formula	symmetry	system	functional	remark	result
the reaction Rh(acac)(cod)* + O* → Rh(CH3C(O)CHC(CH2)O)(cod)* + OH* on Rh(100)	-	acac: acetylacetonate, cod: 1,5-cyclooctadiene	r²SCAN+rVV10//rev-vdW-DF2	this method puts whole depositions too far uphill; a bond is so stretched that an adsorbate may be little more than its pieces	reaction energy (each species adsorbed separately) -0.32 eV
orthorhombic Sb2Se3	Pnma	interstitial Cr	r²SCAN+rVV10 with HSE06 band edges	a lower state may be missing; a further charge may be stable	highest stable charge 3 e
unsupported 6-cation-layer (010) slab cleaved from ferroelectric o-Hf0.5Zr0.5O2 (Pca21)	-	polar axis c, Hf and Zr in alternate planes, with 3 H2O taken up on each face per 27 Å² cell	HSE06 on r²SCAN+rVV10 geometries	not checked against measurements	energy relative to the bulk monoclinic (P21/c) phase and free H2O at 0 K -26.8 meV per cation
rhombohedral perovskite LaAlO3	-	arsenic interstitial (As_i)	r2SCAN meta-GGA	the guest may have taken a host atom's site	distance from the As atom to its nearest neighbour, O (charge +5) 1.75 Å; distance from the As atom to its nearest neighbour, Al (charge -3) 2.21 Å
In-Ga-Zn oxide (amorphous, 5:1:3 metal atomic ratio)	-	Zn atom (bonded to 5 O at 1.89 to 2.32 Å), defect-free, quenched sample 5	LAK on r²SCAN geometries	such values missed their lab check; a learned potential made the glass	quadrupole coupling C_Q of ⁶⁷Zn 25.3 MHz
diamond cubic Si	-	bismuth–vacancy defect pair (Bi_Si–V_Si), charge 0, spin 1/2, about Cs symmetry, nucleus: Si with 3 Si at 2.34 to 2.35 Å and 1 Bi at 2.71 Å, 4.57 Å from the atom with the most spin	r²SCAN on HSE06 geometries	the ground state is unsure; may be spin-contaminated; rough, as it's sensitive to the k-mesh; the isotropic part lacks core polarization	isotropic ²⁹Si hyperfine coupling a 41.0 MHz; axial ²⁹Si hyperfine coupling b (A∥ = a + 2b) 10.0 MHz
cubic aluminum antimonide (AlSb)	#216	Ge on Al's site at the Sb core of the 30° Shockley partial, Burgers vector 1/6⟨112⟩, line along ⟨110⟩, glide plane (111), core structure: glide set, with its core atoms paired along the line, one defect per 17.5 Å of line	r2SCAN meta-GGA	this method missed its lab check in Si; the core shifts or is rebuilt, so it depends on the defects' spacing	binding energy to the dislocation (positive if they attract, charge 0) 0.19 eV
tetragonal ZrSiO4	#141	lanthanum–lanthanum defect pair (La_Zr–La_Zr), charge -1, spin 1/2, about Cs symmetry, nucleus: O with 1 Si at 1.62 Å and 2 La at 2.39 to 2.41 Å, with the most spin	HSE06 hybrid DFT	-	net p spin on the atom (in its PAW sphere) 0.369 electrons